Calculated properties

* GeSi3O8 in Pmmm, +1.6% biaxial strain in the (001) plane: vdW-DF-cx electron band mass 0.38 m_0
* Sr2HfNbO6 in P4/mmm, +1.5% uniaxial strain along [110]: PBE D(E) averaged from about 0.2 eV below to about 0.2 eV above E_F 0.275 states/eV per atom, strain energy per atom 2.821 meV atom⁻¹, axial stress under uniaxial loading (tensile positive) 4.202 GPa
* RuAl2 in I4/mmm, -1.5% uniaxial strain along [100]: PBE mean atomic volume 14 A^3/atom
* InGaAsBi in R3m, on the lattice of InGaAsSb: PET-OMAD-S (machine-learned potential) Voigt–Reuss–Hill shear modulus 19.87 GPa, Young's modulus (Voigt–Reuss–Hill average) 53.47 GPa, elastic stiffness constant C11 91.26 GPa, elastic stiffness constant C12 45.60 GPa, elastic stiffness constant C13 37.04 GPa, elastic stiffness constant C33 98.01 GPa
* Rh2P in Fm-3m: r2SCAN D(E) averaged from about 0.2 eV below to about 0.2 eV above E_F 0.303 states/eV per atom, mean Fermi speed 8.995 10⁵ m/s, Young's modulus (Voigt–Reuss–Hill average) 244.3 GPa, elastic stiffness constant C11 512.8 GPa, elastic stiffness constant C12 111.3 GPa, elastic stiffness constant C44 50.75 GPa
* C14 YOs2 in P63/mmc: PBEsol computed band-gap energy 0.0 eV; vs experimental value: band gap 0 eV (C14, a metal, no gap)
* MgZnO2 in Pmmn, +1.2% uniaxial strain along [001]: r2SCAN electron band mass 0.29 m_0
* Ti6V2C5 in R-3m: PBE computed E_g sampled on the k-grid (possibly larger than the full-zone gap, set to 0 when less than 0.1 eV) 0.00 eV